Crystal & Space group & System & Theory & Remark & net magnetization [μB/atom] \\
\hline
cubic CoZn & Pm-3m & - & AM05 & doubtful & 0.3 \\
CoAuAg2 & R3m & on the lattice of PtAuAg2 & PBEsol & - & 0.4 \\
corundum-type O3V2 & R-3c & - & HSE03 & - & 0.8 \\
FeAgNi & I4mm & - & MN15-L & - & 1.3 \\
Gd3ScO & Pm-3m & -1.2% biaxial strain in the (001) plane & HSE06 & not the ground state & 4.9 \\
tetragonal F2Fe2OS2Sr2 & I4/mmm & - & TM & - & 0.8 \\
V2SSeTe2 & R3m & - & rVV10 & - & 0.3 \\
orthorhombic Mg3O4V & Cmmm & - & r2SCAN-L & not the ground state & 0.4 \\
ScMnAsO & P4/nmm & -0.5% biaxial strain in the (001) plane & r2SCAN+rVV10 & - & 0.8 \\
cubic AgTi & Pm-3m & - & HSE06 & - & 0.7 \\
Gd2O2Se & P-3m1 & - & PBEsol & - & 2.8 \\
Ir2MnGa & P4/mmm & - & r2SCAN & - & 1.1 \\
tetragonal Al2Co2GaIr & I4/mmm & - & HSE03 & - & 0.3 \\
rhombohedral F6FeLi & R-3 & +5.4% shear strain between [0001] and [11-20] & HSE06 & - & 0.4 \\
tetragonal Fe8Pd & I4/mmm & - & vdW-DF2 & - & 2.3 \\
triclinic Ba2LaO6Ru & P-1 & +1% biaxial strain in the (100) plane & rev-vdW-DF2 & not the ground state & 0.3 \\
NbFeIrNi & P2/m & - & PBEsol & - & 0.4 \\
FeIn2Si & P63/mmc & - & r2SCAN & doubtful: it relaxed to a cell whose proportions differ from the given one's by over 8% & 0.6 \\
K2NiF4-type O4Sr2V & - & +0.8% biaxial strain in the (100) plane & mBEEF & - & 0.1 \\
rhombohedral Co3Ge2 & R-3m & - & r2SCAN & - & 0.6 \\
Pt7Ni2 & P-31m & +0.8% biaxial strain in the (11-20) plane & r2SCAN & - & 0.4 \\
orthorhombic FeGeO3 & Pmma & - & r2SCAN+rVV10 & - & 0.8 \\
NiFeSe2 & P-4m2 & - & LDA+SOC & not the ground state & 0.4 \\
K2NiF4-type F4MnRb2 & - & - & rMS-RPBEl & not the ground state & 0.7 \\